When the (101) surface of Cr2 Ga4 Sc1 in I4/mmm, no. 139 (slab thickness = 3.9 Å) is calculated with PBEsol+SOC, the net magnetization is 0.02 μ_B/atom.